{"formula": "KAuSe (010) surface", "sg": "#63", "case": "12.2 Å film", "xc": "HSEsol", "EA [eV]": 2.18}
{"formula": "FrCuO2 (100) surface", "sg": "#63", "case": "11.0 Å film", "xc": "HSE06 hybrid DFT", "EA [eV]": 1.81}
{"formula": "K2PtH4 (100) surface", "sg": "#136", "case": "8.3 Å film", "xc": "r2SCAN meta-GGA", "EA [eV]": 1.57}
{"formula": "GaAl3N2P2 (11-20) surface", "sg": "#156", "case": "5.2 Å film", "xc": "HISS", "EA [eV]": 3.55}